one boron atom introduced into the amorphous WSi$_2$ structure, averaged over supercells, no ZPE correction by PBEsol on rescaled r²SCAN geometries (remark: not checked against measurements; a site's energy may be too low, if the glass itself settled; the glass itself settled at a site, which makes this unsure; a most stable site has a host atom moved to another place, and a lower one may have been missed; for H in metallic glasses such barriers are mostly above the measured ones; a learned potential made the glass) => activation energy of diffusion 1.88 eV
one bromine atom introduced into the amorphous Ta$_{36}$Si$_{14}$N$_{50}$ structure, in one cell, at the highest saddle of the easiest endless path, with nearby atoms Si 2.30, Ta 2.48, N 2.53, Ta 2.60, N 2.63, Ta 2.70, Ta 3.01 Å away, without zero-point energy by RPBE on rescaled r²SCAN geometries (remark: not checked against measurements; a most stable site has a host atom moved to another place, and a lower one may have been missed; for H in metallic glasses such barriers are mostly above the measured ones; a learned potential made the glass) => activation energy of diffusion 4.22 eV
an extra Cl atom in amorphous Ta50N32O18, mean over cells, without zero-point energy by RPBE on rescaled r²SCAN geometries (remark: not checked against measurements; a cell of the glass isn't fully settled; the settled glass's own saddles weren't calculated, which makes the barrier unsure; a most stable site has a host atom moved to another place, and a lower one may have been missed; an unconverged hop may be higher; leaves out a cell with no converged saddle; for H in metallic glasses such barriers are mostly above the measured ones; a learned potential made the glass) => activation energy of diffusion 4.32 eV
one boron atom introduced into the amorphous Al$_{60}$Ti$_{40}$ structure, in one cell, at the highest saddle of the easiest endless path, with nearby atoms Al 2.13, Al 2.18, Ti 2.23, Ti 2.46, Ti 2.55, Ti 2.58 Å away, without zero-point energy by RPBE on rescaled r²SCAN geometries (remark: not checked against measurements; a site's energy may be too low, if the glass itself settled; a most stable site has a host atom moved to another place, and a lower one may have been missed; a learned potential made the glass) => activation energy of diffusion 2.02 eV